Simulation summary

r²SCAN predicts that Cs2SnCl6 (P-3m1) has a CBM effective mass of 0.79 mₑ.
r²SCAN gives a neutral In vacancy (site 3 of 3) in YSc2In3N6 (Pmm2) (24-atom cell) a mean radial shift ⟨Δr⟩ of the defect's first neighbours (negative if inward) of 0.180 Å and a maximum atomic displacement in the host lattice of 0.197 Å.
PBEsol gives a (100)-oriented film of RuIn3 (about 7 Å thick, with Ga for the outermost In) a N(E) within ~0.2 eV of E_F of 0.319 states/eV per atom.
r2SCAN+D3(BJ) gives the (10-10) surface of Au3CuIn2Sn6 (P-3m1) (7.6 Å film) a surface energy σ of 0.69 J m⁻².
r²SCAN predicts that NaLi3C4N4 (Pm) (remark: doubtful: the cell isn't fully relaxed) has an average volume per atom of 19.3 Å³/atom.
PET-OMat-S (machine-learned potential) predicts that Na2TlAs (P21/m) (remark: without LO-TO splitting) has a maximum zone-center phonon frequency (no LO-TO splitting) of 180 1/cm.
r²SCAN gives a neutral palladium-on-chromium antisite (Pd_{Cr}) in CrPd9Cu2 (P4/mmm) (48-atom cell) (remark: not the ground state; doubtful) a net spin magnetization integrated over the cell of 9.162 Bohr magnetons.
r2SCAN+rVV10 predicts that a (1 0 0) slab of Mg4Rh3Cu (I4/mmm) (4.4 Å film) has a N(E) within ~0.2 eV of E_F of 0.743 states/eV per atom.